## Cl_O in low-density a-InGaZnO₄ (4.75 g/cm³), at an O site with original bond lengths of 1.95, 2.00 and 2.05 Å (Zn–O) and 2.06 Å (In–O)
HSE06 (relaxed in HSE06) results
remark: a learned potential made the glass; not checked against measurements; one site in one model; includes a lasting rearrangement of the glass
charge-state transition level (+1/-1) under the CBM: -0.11 eV